amorphous-phase InGaZnO4, O atom (neighbours Ga at 1.83 Å (which has 3 O), Ga at 1.92 Å (5 O), Zn at 1.92 Å (4 O); 3.72 Å from the defect) at an O vacancy holding one H (charge 0; as H on metal; the missing O was bonded to 1 Ga and 2 Zn; nearest metals Zn at 1.9 Å, Ga at 1.9 Å, Zn at 2.2 Å, Ga at 2.8 Å and Zn at 2.9 Å) | LAK on r2SCAN geometries (remark: a learned potential made the glass; the structure isn't a minimum in HSE06; this form is never the stable one in HSE06) | net s spin on the atom (in its PAW sphere) 0.004 electrons | net p spin on the atom (in its PAW sphere) 0.076 electrons